Simulation summary

1. Nb6Pt3CuNi2 [C2/m], at 20 GPa: r²SCAN+SOC N(E) within ~0.4 eV of EF 0.573 states/eV per atom
2. niobium(IV) oxide (NbO₂) [Cm]: rVV10 N(E) within ~0.4 eV of EF 0.502 states/eV per atom
3. BeZnPb2P2As2 [P1]: optPBE-vdW N(E) within ~0.4 eV of EF 0.115 states/eV per atom
4. Hf2Pt2S2Te5Se [Cm]: PBEsol N(E) within ~0.4 eV of EF 0.266 states/eV per atom, polycrystalline shear modulus in the Voigt-Reuss-Hill approximation 25.21 GPa, Young's modulus (Voigt–Reuss–Hill average) 63.25 GPa, ν (Hill average) 0.254, polycrystalline longitudinal elastic wave velocity vl 2.954 km s⁻¹, transverse elastic wave velocity in the polycrystal 1.695 km s⁻¹
5. Ru2PtAl3 [P2/m]: PBEsol N(E) within ~0.4 eV of EF 0.369 states/eV per atom
6. SrIr₂Ge₂ [Fmmm]: r²SCAN+SOC N(E) within ~0.4 eV of EF 0.266 states/eV per atom
7. NbMoPt₆Zn₄ [I4/mmm]: PBEsol N(E) within ~0.4 eV of EF 0.418 states/eV per atom, polycrystalline shear modulus in the Voigt-Reuss-Hill approximation 93.50 GPa, Young's modulus (Voigt–Reuss–Hill average) 245.6 GPa, max. Γ phonon freq. (computed cell) 224.8 1/cm, ΔH_mix relative to MoPt₃Zn₂ (P4/mmm) and NbPt₃Zn₂ (P4/mmm) -9.370 meV/atom, ν (Hill average) 0.314
8. Ru₂CuPtO₈ [Immm]: LDA N(E) within ~0.4 eV of EF 0.630 states/eV per atom